[r²SCAN] low-density amorphous InGaZnO4 (4.75 g/cm³), O atom (bonded to 1 In and 2 Ga at 1.85 to 2.04 Å), defect-free, quenched sample 3 (remark: such values missed their lab check; a learned potential made the glass): ¹⁷O quadrupolar coupling constant C_Q = 5.45 MHz, EFG asymmetry parameter η = 0.39